Simulation summary

* amorphous oxide with a metal composition of In:Ga:Zn = 2:1:2, In atom (with a share of the trapped electrons; neighbours O at 2.16, 2.17, 2.20 and 2.25 Å; H at 2.32 Å; nearest metal In at 2.88 Å; 2.04 Å from the defect) at an O vacancy holding one H (charge -1; as H on metal; the missing O was bonded to 2 In, 1 Ga and 1 Zn; nearest metals Zn at 1.9 Å, In at 2.0 Å, In at 2.5 Å, Ga at 2.6 Å and Zn at 3.2 Å): HSE06 ΔSCF on r²SCAN geometries (remark: not checked against measurements; a learned potential made the glass; metals trap two of the electrons, and in HSE06 such forms are almost never as stable as charge +1; without the cell's charged background, about 0.2 eV higher per unit of positive charge) core-level In 3d binding-energy shift (relative to its element's mean in the defect-free film) -0.06 eV
* InP, boron substitutional on indium (B_In), charge 0, atom: In with 4 P at 2.55 to 2.62 Å, 4.0 Å from the defect: HSE06 ΔSCF on r²SCAN geometries (remark: such values missed their lab check, which had only other elements; one k-point can split like atoms by about 0.3 eV) core-level In 3d binding-energy shift (relative to the perfect crystal) 0.03 eV